DFT-PBEsol run on Ge2HfSnO6 (space group I4/m) finished: energy of formation = -1.82 eV/atom
HSE06@PBE run on cubic perovskite BiAlO3, initial space group R-3m finished: theoretical band gap = 3.02 eV
DFT (r2SCAN) run on CdHg2Zn2S5 (space group Imm2) finished: volume = 23.1 Å³/atom
DFT-PBEsol run on Re3Ir (space group I4/mmm), +2% biaxial strain in the (001) plane finished: volume = 14.7 Å³/atom
PBE+D3(BJ) run on InGaO2, sheet (remark: doubtful: it includes the strain energy of another functional's geometry) finished: energy of formation = -1.13 eV/atom
PET-OMAD-S (machine-learned potential) run on TiTa4Ru5 (space group P4/mmm) finished: volume = 15.2 Å³/atom
DFT-PBEsol run on HfZrCN (space group R3m), (0001) biaxial strain, ε = -1.6% finished: strain normal to the (0001) plane = 1.018 %
Buckingham (force field) run on TiO2-II, +1% uniaxial strain parallel to [001] (remark: without LO-TO splitting) finished: top optical phonon = 842 cm-1; vs expt.: unstrained TiO2 (rutile, P42/mnm): highest zone-centre phonon 826 cm⁻¹ (single crystal, B2g mode)
PET-MAD-S 1.6 (machine-learned potential) run on HfScB2 (space group Pmc21) finished: volume = 13.1 Å³/atom
DFT-PBE run on ordered AlP0.5As0.5 (space group Pm), +1.6% uniaxial strain parallel to [010] finished: energy relative to the unstrained cell = 1.939 meV/atom, uniaxial stress, positive in tension = 1.770 GPa
DFT (LDA) run on YSc2AlN4 (space group Cm) (remark: doubtful: the gap is so narrow that the bands may be inverted) finished: mean electron mass = 0.25 m_e
DFT (r2SCAN) run on ζ′-Au5Sn, (0001) biaxial strain, ε = +0.75% (remark: doubtful: the k-mesh, or the interpolation on it, may be too coarse) finished: strain normal to the (0001) plane = -0.988 %
DFT-PBEsol run on R8 Ge finished: elastic Debye temperature = 328.6 K; vs expt.: Ge (phase not stated): Debye temperature 378 K (elastic-limit (low-temperature) value, semiconducting phase)
SevenNet-0 (machine-learned potential) run on Zr3Ge3N8 (space group R-3m) (remark: without LO-TO splitting) finished: top optical phonon = 807 cm-1
PET-OMat-S (machine-learned potential) run on MgZnSeTe (space group Pmm2), (001) biaxial strain, ε = +1% finished: lowest optical phonon at the zone centre (negative if imaginary) = 58.03 cm⁻¹
PET-OMat-S (machine-learned potential) run on ScAlN2 (space group R-3m) finished: volume = 10.0 Å³/atom
DFT-PBE run on ordered Sn0.5Ge0.5S (space group R3m) finished: volume = 23.1 Å³/atom
PW91+SOC run on rock salt TiC (space group Fm-3m) finished: density of states within about 0.2 eV of the Fermi level = 0.143 states/eV per atom
DFT-PBE run on K2NaAlAs2 (space group Ibam) finished: volume = 28.0 Å³/atom
PBE+D3(BJ) run on BiTaF8 (space group Cmmm), at 1.5 GPa (remark: doubtful) finished: mean electron mass = 1.15 m_e
LAK run on Ni3Fe (space group R-3m) finished: net moment = 1.26 μB/atom; vs expt.: Ni3Fe (Cu3Au type, Pm-3m): saturation moment per atom 1.2 μB (ordered, approximate)
DFT-PBEsol run on TlGaBi2 (space group P4/mmm) finished: density = 10.50 g/cm³, mean distance to the nearest neighbour = 3.219 Å, lattice constant a = 3.579 Å, lattice constant c = 8.545 Å, mean distance from the Ga site to its 10 nearest neighbours = 3.210 Å
PBE+D3(BJ) run on ZrI4 (space group P2/c), P = 6 GPa finished: theoretical smallest direct gap = 0.973 eV
HSEsol run on ordered Sn0.25Si0.25Ge0.5 (space group Pmm2) (remark: doubtful: so small a gap may close between the k-points) finished: theoretical band gap = 0.03 eV